Calculated properties

Calculations on N at the coincidence interface of Cu(111) with Mo(110) (one solute atom per 1.11 nm², matched at 10:8 surface cells, rotated by 5.3°, Mo strained by 0.3% and -1.7%) with RPBE (remark: the same calculation in r2SCAN missed its lab check; an idealized interface, with no sites tried inside the Mo; the conductor would break within itself first) yield a Rice-Wang change in the work of separation per solute atom (negative if embrittling) (solute on the Mo fracture surface) of -1.12 eV.

With RPBE, we obtain for arsenic impurity at the CSL Σ3 (111)[11̄0] symmetric tilt boundary in face-centred cubic copper (solute concentration at the boundary of 1 atom/0.66 nm²) (remark: only its sign in r2SCAN was checked against measurements) a Rice-Wang change in the work of separation per solute atom (negative if embrittling) (solute at its most stable site on either fracture surface) of -1.02 eV.